compound, case, method, remark, barrier height ΔE‡ above the adsorbed pre-reaction complex [eV], transition-state energy minus the sum of the isolated reactant energies [eV], reverse activation energy relative to the adsorbed products [eV]
a-SiO₂ surface with OH coverage of 4.1 nm⁻², "etch step (*O)SiF3 + MeOH(g) → *OH + SiF3(OCH3)(g) (MeOH breaking the last Si-O back bond; once the site has reacted with 2 HF), at the silicon atom originally bound to fluorine at 1.56, 1.57 and 1.57 Å and to oxygen at 1.60 Å, with the 1.60 Å bond being cleaved, 1.45 nm² slab model", HSE06-D3(BJ)//r²SCAN+rVV10 with a CCSD(T) cluster correction, "r2SCAN+rVV10 missed its lab check on barriers; one patch of a glass that a learned potential made; one site of one small amorphous model; the surface is metastable, as it has a lower form", 1.35, 0.69, 1.01